Formula & Symmetry & Functional & Result \\
\hline
Y4GeAsTe2 & P2/m & r2SCAN+rVV10 & elastic constant (C46) 19.3 GPa \\
copper pyrovanadate (Cu₂V₂O₇) & Fdd2, no. 43 & r2SCAN meta-GGA & hole mass (along c) 5.7 m_e; hole mass (along b) 7.8 m_e; hole mass (along a) 13 m_e \\
Ag₂As₃Se₆ & C2/m, no. 12 & r2SCAN meta-GGA & electrons per atom (filled shells, Ag 4d) 9.8; band centre from the Fermi level (filled shells, Ag 4d) -4.01 eV; electrons per atom (filled shells, As 4s) 1.9; band centre from the Fermi level (filled shells, As 4s) -10.47 eV; electrons per atom (filled shells, As 4p) 2.7; electrons per atom (filled shells, Se 4p) 4.4 \\
MgZr2Ga & P4/mmm & r2SCAN meta-GGA & volume 20 Å³ per atom \\